DFT (r2SCAN) gives NaCs3Se4 (No. 71) a formation energy of -1.08 eV per atom. WC predicts that BiAg3Se4 (No. 31) has a density of states within about 0.4 eV of the Fermi level of 0.597 states/eV per atom.